DFT results

## Sr4Ti3O10 in the Ruddlesden-Popper structure with potassium on strontium sites and tantalum on titanium sites (1 K and 1 Ta in 2 formula units), lowest-energy configuration located, stress-free cell, space-group symmetry C2, ideal RP axes chosen with a ≤ b
PBEsol on r²SCAN+rVV10 geometries results
remark: not checked against measurements
mean Sr Born charge Z* parallel to a: 2.46 e
average Sr Born charge Z* parallel to b: 2.47 e
average Born effective charge of Sr along the c axis: 2.66 e
mean K Born charge Z* parallel to a: 1.10 e
average K Born charge Z* parallel to b: 1.11 e
average Born effective charge of K along the c axis: 1.42 e